First-principles data

Within SevenNet-0 (machine-learned potential), WReO6 [P4/mmm] is found to have a volume of 14.0 Å³/atom.
Within PBEsol, HgMgSeTe [R3m] is found to have a volume of 30.5 Å³/atom.